crystal  symmetry  system  method  remark  result
CrRuFeGe  R3m  neutral Cr(Fe) center, supercell size: 32 atoms  rVV10  doubtful: the moment doesn't fit the electron count, so bands are partly filled on this k-mesh  computed gap between filled and empty levels 0.000 eV
powellite (calcium molybdate)  -  N(O) center, doped with 12.5% nitrogen  B3LYP  -  computed gap between filled and empty levels 2.192 eV; net spin moment of the cell 1 μB; largest spin moment on one atom 0.560 μB